a-SiO2 with an OH site density of 4.1 sites/nm², reaction O-H* + MoCl5 → O-MoCl4* + HCl at a full inhibitor layer of (tert-butyl)(dimethylamino)dimethylsilane (bound by SiMe2(tBu)(NMe2) + H* → SiC6H15* + C2H7N; 2.1 per nm²), less one molecule per cell,, A = 1.45 nm², P = 10 Pa
functional: transition-state theory on rev-vdW-DF2//r²SCAN+rVV10
remark: not checked against measurements; one patch of a glass that a learned potential made; the slab has a lower form; with estimated vibrations
log10(r_net / s⁻¹) per site at 250 °C, competing reactions neglected: -3.0
log10(r_net / s⁻¹) per site at 400 °C, competing reactions neglected: -2.6
log10(r_net / s⁻¹) per site at 550 °C, competing reactions neglected: -2.2

amorphous InGaZnO4 with a low mass density of 5.53 g cm⁻³, O atom (bonded to 1 In, 1 Ga and 1 Zn; 2.92 Å from the defect) at an O vacancy holding one H (charge -1; as H on metal; the missing O was bonded to 1 In, 2 Ga and 1 Zn; nearest metals Ga at 1.8 Å, In at 2.5 Å, Ga at 2.5 Å, Zn at 2.7 Å and Zn at 2.9 Å)
functional: LAK on r²SCAN geometries
remark: such values missed their lab check; a learned potential made the glass; it may ionize in a larger cell; metals trap two of the electrons, and in HSE06 such forms are almost never as stable as charge +1; includes a lasting rearrangement of the glass
¹⁷O quadrupolar coupling constant C_Q: -4.38 MHz